| Compound | Space group | System | Functional | Result |
|---|---|---|---|---|
| monoclinic Bi<sub>3</sub>InSb<sub>2</sub>Te<sub>9</sub> | Cm | 2D sheet, 2-layer | r²SCAN+D3(BJ) | mean distance to the nearest neighbour 3.016 Å; height between the outermost atoms 17.90 Å; mean spacing of the layers 10.40 Å |
| orthorhombic Mg<sub>5</sub>Pt<sub>6</sub>In | Immm | (001) slab, 18.8-Å-thick slab | r²SCAN | mean distance to the nearest neighbour 2.715 Å; distance between the film's outermost nuclei 17.32 Å; shortest distance between two atoms 2.616 Å |
| tetragonal RuCo<sub>2</sub>Al<sub>3</sub> | P4/mmm | (110) slab, 8.2-Å-thick slab | PBEsol | mean distance to the nearest neighbour 2.439 Å; distance between the film's outermost nuclei 6.242 Å; shortest distance between two atoms 2.378 Å |
| monoclinic Sr<sub>3</sub>In<sub>4</sub>Ge<sub>2</sub> | C2/m | (010) slab, 4.6-Å-thick slab | r²SCAN | mean distance to the nearest neighbour 2.856 Å; distance between the film's outermost nuclei 2.967 Å; shortest distance between two atoms 2.712 Å |
| monoclinic LaZrTe<sub>3</sub> | C2/m | (100) slab, 12.6-Å-thick slab | r²SCAN | mean distance to the nearest neighbour 2.980 Å; distance between the film's outermost nuclei 10.55 Å; shortest distance between two atoms 2.868 Å |
| tetragonal tantalum nitride | I4<sub>1</sub>md | (110) slab, 13.3-Å-thick slab | HSE06 | mean distance to the nearest neighbour 2.156 Å; distance between the film's outermost nuclei 12.20 Å; shortest distance between two atoms 2.084 Å |
| hexagonal CoNiAs | P-62m | (10-10) slab, 10.4-Å-thick slab | r²SCAN | mean distance to the nearest neighbour 2.287 Å; distance between the film's outermost nuclei 8.867 Å; shortest distance between two atoms 2.227 Å |
| monoclinic K<sub>2</sub>HgCl<sub>4</sub> | C2/m | (010) slab, 8.3-Å-thick slab | HSE06 | mean distance to the nearest neighbour 2.679 Å; distance between the film's outermost nuclei 8.628 Å; shortest distance between two atoms 2.432 Å |
| Ag2HgGeS2Se2 | Fmm2 | (110) surface, 14.4 Å film | HSE06 | mean distance to the nearest neighbour 2.368 Å; distance between the film's outermost nuclei 15.19 Å; shortest distance between two atoms 2.169 Å |
| CuIn3 | P21/m | (110) surface, 3.5 Å film | r²SCAN | mean distance to the nearest neighbour 2.663 Å; distance between the film's outermost nuclei 3.168 Å; shortest distance between two atoms 2.630 Å |
| rhombohedral aluminium chloride | R-3 | 2D sheet, 4-layer | HSE06+D3 | mean distance to the nearest neighbour 2.319 Å; height between the outermost atoms 20.77 Å; mean spacing of the layers 6.042 Å |
| USbSe | P4/nmm | (100) surface, 10.2 Å film | PBEsol | mean distance to the nearest neighbour 2.868 Å; distance between the film's outermost nuclei 8.686 Å; shortest distance between two atoms 2.753 Å |
| InBiS<sub>2</sub> | - | film with its surfaces parallel to the (100) planes, ca. 12 Å thick, in the ordered crystal's own setting, outermost S sites occupied by Te | PBEsol | mean distance to the nearest neighbour 2.654 Å; height between the outermost atoms 11.88 Å; distance from a replaced site to the nearest atom of the rest of the film 2.824 Å |
| hexagonal TiPtGa | P6<sub>3</sub>/mmc | (11-20) slab, 8.7-Å-thick slab | r²SCAN | mean distance to the nearest neighbour 2.606 Å; distance between the film's outermost nuclei 7.039 Å; shortest distance between two atoms 2.473 Å |
| orthorhombic Ta<sub>3</sub>Pd | Cmmm | (100) slab, 6.9-Å-thick slab | r²SCAN | mean distance to the nearest neighbour 2.700 Å; distance between the film's outermost nuclei 5.388 Å; shortest distance between two atoms 2.658 Å |
| tetragonal CaMg<sub>5</sub>La<sub>2</sub> | I4/mmm | (100) slab, 7.4-Å-thick slab | r²SCAN | mean distance to the nearest neighbour 3.217 Å; distance between the film's outermost nuclei 5.290 Å; shortest distance between two atoms 3.103 Å |